{"formula": "hexagonal AgLiC2", "sg": "No. 187", "case": "(11-20) surface, 5.6 Å film", "xc": "r²SCAN", "mean distance to the closest neighbouring atom [angstrom]": 1.676, "slab thickness between the outermost nuclei [angstrom]": 3.885, "shortest interatomic distance [angstrom]": 1.240}
{"formula": "VOF", "sg": "P41212", "case": "(001) surface, 12.1 Å film", "xc": "HSE", "mean distance to the closest neighbouring atom [angstrom]": 1.903, "slab thickness between the outermost nuclei [angstrom]": 10.78, "shortest interatomic distance [angstrom]": 1.787}
{"formula": "FeCo5Ni12", "sg": "Cmmm", "case": "(100) surface, 10.4 Å film", "xc": "r²SCAN", "mean distance to the closest neighbouring atom [angstrom]": 2.428, "slab thickness between the outermost nuclei [angstrom]": 8.869, "shortest interatomic distance [angstrom]": 2.408}
{"formula": "hexagonal AlMgCa", "sg": "No. 189", "case": "(10-10) surface, 20.3 Å film", "xc": "r²SCAN", "mean distance to the closest neighbouring atom [angstrom]": 3.008, "slab thickness between the outermost nuclei [angstrom]": 19.09, "shortest interatomic distance [angstrom]": 2.867}